DFT results

adsorbate-free Mo(110), surface Mo atom (bonded to 10 Mo, and to C and Al of the adsorbate; 0.1 Å above the adsorbate-free surface's top heavy atom) beside reacted AlMe2Cl (split into C2H6Al (on Mo) and Cl (on Mo)), coverage 0.89 per nm² by PBEsol ΔSCF on r2SCAN+rVV10 geometries (remark: its lab check passed, but had no case like this; other products may be lower) -> core-level Mo 3d5/2 binding energy (from the Fermi level, calibrated to one measured line) 227.77 eV, core-level Mo 3d5/2 binding-energy shift (relative to the substrate's own line) -0.13 eV
cluster of 4 Ir atoms on Si(111) with each top Si atom bonded to one CH3, lowest form found, unreacted with the surface by HSE06+D3(BJ)//r2SCAN+rVV10 (remark: the same calculation in r2SCAN+rVV10 missed its lab check; rests on an intact structure that is metastable against reacting with the surface) -> energy to split into adsorbed clusters of 2 and 2 atoms 4.03 eV
rearranged form of fluorinated β-Ga2O3(010), with terminal F and bridging F, after adsorbing 1.5 HF per nm², reaction HF(g) → HF(surface, split or whole), 1.37 nm² cell by RPBE//r2SCAN+rVV10 (remark: not checked against measurements; a rebuilt layer, which a real surface needn't reach) -> mean reaction energy (from zero up to this coverage) -0.35 eV, mean reaction energy (from 0.7 per nm² up to this coverage) -0.37 eV
a-SiO2 in the dried state (surface concentration of free OH: 1.4/nm²) with Si sites that are strained and exposed, reaction MoOCl4 → MoOCl4* (with its Mo=O added across a bond of the surface's Si, which opens), 1.45 nm² cell, gas at 10 Pa by transition-state theory on optB88-vdW//r2SCAN+rVV10 (remark: r2SCAN+rVV10 missed its lab check on sticking probabilities; one patch of a glass that a learned potential made; the slab has a lower form; with estimated vibrations) -> log10 of the rate constant of the reaction from the adsorbed state in s⁻¹ (250 °C) 8.6
Al-terminated D513 Pd2Al3(0001) with a flat, clean surface, cut with its top layer 1.02 Å above the next (Pd) layer, primitive surface cell by PBEsol + Boltzmann transport (remark: the same calculation in r2SCAN missed its lab check on pure metals) -> diffuseness 1 - p of electron scattering (share of drift momentum lost, 0 if specular) 0.094, added resistivity times thickness per surface of a thick film 1.97 μΩ cm nm, diffuseness 1 - p of electron scattering (share of drift momentum lost, 0 if specular) (before relaxation) 0.098, added resistivity times thickness per surface of a thick film (if it were fully diffuse) 20.88 μΩ cm nm
gas-phase reaction SnBr → Sn + Br by a collision-limit estimate on PBE0-D3(BJ) (remark: not checked against measurements; spin-orbit coupling is treated only roughly) -> log10 of an upper bound on the high-pressure rate constant in s⁻¹ (200 °C) -21.0, log10 of an upper bound on the high-pressure rate constant in s⁻¹ (300 °C) -14.9, log10 of an upper bound on the high-pressure rate constant in s⁻¹ (400 °C) -10.7
the gas-phase dissociative ionization e⁻ + Ag(PH3) → Ag + PH3⁺ + 2 e⁻ by r2SCAN-D4//ωB97X-D3(BJ) (remark: not checked against measurements) -> thermochemical threshold energy at 0 K 10.00 eV
amorphous In-Ga oxide (In:Ga = 2:1), O atom (neighbours Ga at 1.90 Å (which has 5 O), Ga at 1.91 Å (4 O), In at 2.25 Å (6 O), In at 2.43 Å (6 O); 3.97 Å from the defect) at an O vacancy (charge +2; the missing O was bonded to 1 In and 2 Ga; nearest metals Ga at 2.1 Å, In at 2.4 Å, Ga at 2.6 Å, In at 3.3 Å and In at 3.3 Å) by HSE06 on r2SCAN geometries (remark: such values missed their lab check; a learned potential made the glass; the sign means little, as η is near 1) -> quadrupole coupling C_Q of ¹⁷O 3.42 MHz, field-gradient asymmetry η 0.89
ferroelectric Pca2_1 Hf0.5Zr0.5O2(001) film sandwiched between Ir(110) electrodes under short-circuit conditions, 8 cation planes thick, ordered alloy, fcc Ir strained to fit the film, abrupt single-domain model, polarization counted from cubic fluorite by r2SCAN+rVV10 (remark: this method missed its lab check; includes any change in the interface's bonding) -> change in the electron barrier on polarization switching (pointing away from the electrode minus toward it) -0.09 eV, change in the electron barrier on polarization switching (pointing away from the electrode minus toward it, scaled to a thick film) -0.08 eV, effective screening length -0.007 Å
decomposition of surface-bound CH3C(N)NC(CH2)O to surface-bound CH3C(N)NC(CH)O and hydrogen adatom on Cu(111) by RPBE//rev-vdW-DF2 (remark: not checked against measurements) -> reaction energy (each species adsorbed separately) 0.83 eV
a-Ta2O5 (4.7 OH/nm²), band of the bend of OH bonded to Ta (the 2nd highest in wavenumber of 3 such; 2 modes per cell), 1.3 nm² cell by r2SCAN+rVV10 (remark: not checked against measurements; one small patch, and a learned potential made the glass) -> infrared intensity (per cell, field normal to the surface) 98 km/mol
o-HfO2 (Pca2₁, polar), (101) film at 0% biaxial strain by GGA-PBEsol (remark: not checked against measurements) -> mean static permittivity (at fixed strain) 22.3, static permittivity normal to the film (at fixed strain) 21.1, mean optical permittivity 5.14, static permittivity along the long axis a (at fixed strain) 19.9, static permittivity along b (at fixed strain) 24.7, static permittivity along the polar axis c (at fixed strain) 22.2
O_i in a-In-Zn-O (In:Zn = 2:1), at a site where it rests at charge 0 as a peroxide ion, with O bonded to Zn at 2.03 Å, In at 2.18 Å, Zn at 2.44 Å, and O bonded to Zn at 2.09 Å, In at 2.28 Å, In at 2.56 Å by DD-PBE0 (remark: a learned potential made the glass; not checked against measurements, and a related check on crystals missed; one site in one model) -> transition level below conduction band (0/-2) 0.63 eV, transition level above valence band (0/-2) 1.99 eV
rearranged hydroxylated (OH-terminated) hexagonal La2O3(0001) surface at an adsorbed HF coverage of 0.8 nm⁻², removal of one surface atom as H2O(g), 1.20 nm² cell by r2SCAN+rVV10 (remark: not checked against measurements; a rebuilt layer, which a real surface needn't reach; an upper bound) -> removal energy (at the easiest site found, with any ligands taken from the surface) 1.49 eV
aqueous conversion of [Cu(C5H7O2)(H2O)4]⁺ (octahedral, doublet, ligand bound by 2 carbonyl O) to [Cu(C5H7O2)(H2O)2]⁺ (square planar, doublet, ligand bound by 2 carbonyl O), balanced by liquid water; ligand, in any protonation state: acetylacetonate by LC-ωPBE-D3(BJ)/SMD//B3LYP-D4 with no outer waters (remark: not checked against measurements) -> standard Gibbs energy change at 25 °C -4.5 kJ/mol
Ru(0001) surface with a 1/4 ML p(2×2) oxygen adlayer in hcp hollow sites, Cl atom (in ClMoO2; bonded to Mo, and to Ru of the surface) of the adsorbed product of the step MoO2Cl2 → MoO2Cl* + Cl*, coverage 0.99 per nm² by r2SCAN ΔSCF on r2SCAN+rVV10 geometries (remark: not checked against measurements; the product may have lower forms) -> core-level Cl 2p3/2 binding-energy shift (relative to Cl bonded to Mo in gaseous MoO2Cl2, after adding the adsorbate-free surface's work function) -2.52 eV, initial-state part of the Cl 2p3/2 shift (relative to Cl bonded to Mo in gaseous MoO2Cl2, after adding the adsorbate-free surface's work function) 0.16 eV, final-state (screening) part of the Cl 2p3/2 shift (relative to Cl bonded to Mo in gaseous MoO2Cl2, after adding the adsorbate-free surface's work function) -2.68 eV
c-BN, vacancy–vacancy complex (Vac_B–Vac_N), charge -1, spin 1/2, about Cs symmetry, nucleus: N with 3 B at 1.47 to 1.49 Å, 2.74 Å from the atom with the most spin, mean of 2 alike by r2SCAN on HSE06 geometries -> quadrupole coupling eQVzz/h of ¹⁴N -2.20 MHz, net spin on the atom (in its Voronoi cell) 0.113 electrons
alpha-W, substitutional Co (Co_W) by RPBE (remark: the same calculation in PBEsol missed its lab check) -> relaxation volume -3.6 Å³, slope of the formation energy with tensile biaxial strain in the (110) plane 77 meV/%, slope of the formation energy with tensile strain under uniaxial stress along [100] 29 meV/%
gas-phase reaction HfCpCl3 + Si(NH2)4 → Hf(NH2)Cl3 + Si(NH2)3(cyclo[CHCHCHCHCH]), second reactant: a molecular model of an amino group; surface modeled: silicon nitride by transition-state theory with Eckart tunneling on PBE0-D3(BJ)//ωB97X-D3(BJ) (remark: not checked against measurements; another of the model's groups binds in the highest saddle, which may lie too low) -> log10 of the rate constant in cm³ molecule⁻¹ s⁻¹ (100 °C, high-pressure limit) -28.5, log10 of the rate constant in cm³ molecule⁻¹ s⁻¹ (200 °C, high-pressure limit) -26.1, log10 of the rate constant in cm³ molecule⁻¹ s⁻¹ (300 °C, high-pressure limit) -24.5, log10 of the rate constant in cm³ molecule⁻¹ s⁻¹ (400 °C, high-pressure limit) -23.3
reduced-density amorphous InGaZnO4 (ρ = 5.53 g cm⁻³), H atom (neighbours In at 1.78 Å (which has 3 O); nearest O at 2.73 and 2.77 Å) at an O vacancy holding one H (charge 0; as H on metal; the missing O was bonded to 4 In; nearest metals In at 2.1 Å, In at 2.2 Å, In at 2.6 Å, In at 2.7 Å and Ga at 3.6 Å) by LAK on r2SCAN geometries (remark: a learned potential made the glass; this form is never the stable one in HSE06) -> net s spin on the atom (in its PAW sphere) 0.016 electrons
tetragonal BaTiO3 [P4mm], Fe on Ti's site by r2SCAN with HSE06 band edges (remark: the perfect host is probably unstable at 0 K; a charge may not be stable; such peaks were too low in GaN; this method missed its lab check on levels) -> emission peak if radiative (electron capture at charge 0) 0.86 eV
a-Si:H with 10 at.% H (H12Si108 model), one NO molecule, at one cell's bottleneck, centred 1.35 Å from the nearest atom of the undisturbed glass, closest contact O to H 2.09 Å, at the transition state by r2SCAN+rVV10 (remark: a learned potential made the glass; the search can miss sites where the gas takes an electron or reacts; for the intact gas, which may also react with the glass; the gas reacts beyond the saddle) -> harmonic wavenumber of the guest with the glass held still (highest mode) 1790 cm-1, harmonic wavenumber of the guest with the glass held still (2nd highest mode) 270 cm-1, harmonic wavenumber of the guest with the glass held still (3rd highest mode) 190 cm-1, harmonic wavenumber of the guest with the glass held still (4th highest mode) 160 cm-1, harmonic wavenumber of the guest with the glass held still (5th highest mode) 150 cm-1
NH2/NH-terminated amorphous Si3N4 (4.3 NH2/nm², 4.3 NH/nm²), reaction N-H* + MoCp2H2 → N-MoH2(C5H5)* + CpH (MoCp2H2 = bis(cyclopentadienyl)dihydridomolybdenum) at a full inhibitor layer of acetylacetone (enol) (bound by Hacac + NH2* → C5H7O2* + NH3; 3.4 per nm²), less one molecule per cell,, 1.16 nm² cell, gas at 10 Pa by transition-state theory on r2SCAN+rVV10 (remark: not checked against measurements; a spectator ligand has slipped on or left its metal; its edge-sharing tetrahedra may be unusually reactive; one patch of a glass that a learned potential made; the slab has a lower form; with estimated vibrations) -> log10 of the net rate per site in s⁻¹, ignoring competing reactions (150 °C) -32.3, log10 of the net rate per site in s⁻¹, ignoring competing reactions (250 °C) -26.4, log10 of the net rate per site in s⁻¹, ignoring competing reactions (350 °C) -22.4
fluorinated monoclinic ZrO2(-111), with 18.0 F per nm², reaction Zr* + 4 F* + 2 Ga(NMe2)3(g) → Zr vacancy + ZrF2(NMe2)2(g) + 2 GaF(NMe2)2(g) at a top Zr atom (originally bonded to already come out onto the surface, 6.4 Å from its site, and has 6 F), in a rebuilt form of the surface, 1.33 nm² cell by r2SCAN+rVV10 (remark: this method missed its lab check on which materials etch; the surface has many rebuilt forms, and lower ones may exist; the surface is metastable, as it has a lower form) -> overall reaction energy per atom removed 3.38 eV